| formula | symmetry | theory | result |
|---|---|---|---|
| NaBaP3O6N3H3 | C2/m | r2SCAN | effective electron mass along a* 0.49 m_0; electron effective mass along c 0.52 m_0; electron m* (∥ b) 0.54 m_0 |
| PmCoH6 | R-3m | r2SCAN | in-plane (ab) electron effective mass 0.66 m_0; electron effective mass along c 0.69 m_0 |
| Rb5CuP2 | R-3m | r2SCAN+rVV10 | in-plane (ab) electron effective mass 0.27 m_0; electron effective mass along c 0.25 m_0 |
| NdBrF2 | R-3m | r2SCAN+rVV10 | in-plane (ab) electron effective mass 2.0 m_0; electron effective mass along c 3.7 m_0 |
| Sr2BiVO6 | Cmc21 | r2SCAN | electron mass parallel to the a-axis 6.1 m_0; electron effective mass along c 27 m_0; electron m* (∥ b) 36 m_0 |
| Mn(SO4)F | P-1 | r2SCAN+U | conduction-band effective mass at 7° from the a axis 2.1 m_0; conduction-band effective mass at 9° from [1−11] 9.7 m_0 |
| Ba6RhP2Cl3 | C2/m | r2SCAN+rVV10 | effective mass of conduction electrons along a direction inclined 6° to the reciprocal lattice vector a* 2.1 m_0; me* at 6° from c 3.2 m_0; electron m* (∥ b) 3.5 m_0 |
| C2H5LiO2 | Pbca | r2SCAN+rVV10 | electron m* (∥ b) 1.2 m_0; electron mass parallel to the a-axis 4.5 m_0 |